| formula | symmetry | case | theory | remark | formation energy [eV] |
|---|---|---|---|---|---|
| SrRhGe2Si | I4mm | neutral Rh interstitial, 25-atom cell, from the pure elements | HSE06 | doubtful: it includes the strain energy of another functional's geometry | 0.4 |